DFT results

At the LAK on r²SCAN geometries level, a Zn atom (neighbours O at 1.96, 2.00, 2.07, 2.14 and 2.15 Å; nearest metal In at 2.96 Å; 2.23 Å from the defect) at an O vacancy (charge +2; the missing O was bonded to 2 In, 1 Ga and 1 Zn; nearest metals Zn at 2.2 Å, Ga at 2.4 Å, In at 2.4 Å, In at 2.6 Å and Zn at 3.5 Å) in amorphous InGaZnO_x (In/Ga/Zn molar ratio 2/1/1) (remark: such values missed their lab check; a learned potential made the glass) shows a ⁶⁷Zn quadrupolar coupling constant C_Q of 20.6 MHz and an EFG asymmetry parameter η of 0.80.
According to HSE06 on r²SCAN+rVV10 geometries, layered hexagonal (held flat) GaN with Be on 2.08% of the cation sites and O on 2.08% of the anion sites (stress-free, one quasi-random Ga47BeN47O cell) (remark: this method missed its lab check) has a calculated band gap (counting any defect levels) of 2.7 eV.